First-principles data

Task: estimate the ωB97M-V//ωB97X-D3(BJ) result for the gas-phase dissociation GaMe(SiMe3)⁻ → Ga(SiMe3)⁻ + CH3 (remark: not checked against measurements).
Answer: ΔE_diss(0 K) 2.45 eV

Q: What does ωB97M-V//ωB97X-D3(BJ) give for the gas-phase dissociation Si(vinyl)F2⁻ → Si(vinyl)F⁻ + F (remark: not checked against measurements)?
A: The ΔE_diss(0 K) is 6.12 eV.

Q: What does ωB97M-V//ωB97X-D3(BJ) give for the gas-phase dissociation Mo(EtCp)(CO)(NO)⁺ → Mo(EtCp)(CO) + NO⁺ (remark: not checked against measurements; far from the other functionals; the double hybrid and the other functionals disagree)?
A: The ΔE_diss(0 K) is 5.72 eV.

Task: estimate the ωB97M-V//ωB97X-D3(BJ) result for the gas-phase dissociation NiCl2(py)⁻ → NiCl2⁻ + pyridine (py: pyridine) (remark: not checked against measurements).
Answer: ΔE_diss(0 K) 0.36 eV

Q: What does ωB97M-V//ωB97X-D3(BJ) give for the gas-phase dissociation CFClBrI⁻ → CClBrI + F⁻ (remark: not checked against measurements)?
A: The ΔE_diss(0 K) is 2.72 eV.

Q: What does ωB97M-V//ωB97X-D3(BJ) give for anion dissociation (TaOCl₃⁻ → TaCl₃⁻ + O, gas phase) (remark: not checked against measurements; a ground state's spin is unsure)?
A: The ΔE_diss(0 K) is 8.32 eV.

Task: estimate the ωB97M-V//ωB97X-D3(BJ) result for VI⁺ → V⁺ + I in the gas phase (remark: not checked against measurements; includes a large, rough spin-orbit shift).
Answer: ΔE_diss(0 K) 2.22 eV

Task: estimate the ωB97M-V//ωB97X-D3(BJ) result for the gas-phase dissociation SiMe3(StBu)⁻ (in loosely held pieces) → SiMe2(StBu) + CH3⁻ (remark: not checked against measurements).
Answer: ΔE_diss(0 K) 3.90 eV

Task: estimate the ωB97M-V//ωB97X-D3(BJ) result for AlCl₂⁺ formation via neutral loss of SH from AlCl₂(SH)⁺ in the gas phase (remark: not checked against measurements).
Answer: ΔE_diss(0 K) 1.69 eV

Task: estimate the ωB97M-V//ωB97X-D3(BJ) result for the gas-phase dissociation TiCl3(OiPr)⁺ → TiCl3 + OiPr⁺ (rearranged) (remark: not checked against measurements; the ion is at best metastable).
Answer: ΔE_diss(0 K) -0.67 eV

Q: What does ωB97M-V//ωB97X-D3(BJ) give for the O⁻ + SiF dissociation channel of isolated SiOF⁻ (remark: not checked against measurements)?
A: The ΔE_diss(0 K) is 7.12 eV.

Task: estimate the ωB97M-V//ωB97X-D3(BJ) result for the gas-phase dissociation ScCl2(OEt)⁻ → ScCl(OEt) + Cl⁻ (remark: not checked against measurements).
Answer: ΔE_diss(0 K) 2.89 eV